Compound, System, Method, Remark, Ruthenium-carbon distance in the activated complex (bond being broken) [Å], Magnitude of the imaginary frequency at the transition state in the rigid-slab approximation [1/cm], Bader charge on the adsorbate in the transition state (net) [e], E_ZPE(TS) − E_ZPE(IS) [eV]
the reaction Ru(dmbd)(CO)3* → Ru(dmbd)(CO)2* + CO* on Ru(10-15), "dmbd: 2,3-dimethylbutadiene", rev-vdW-DF2, it probably has a faster way to split, 2.47, 170, -1.35, -0.08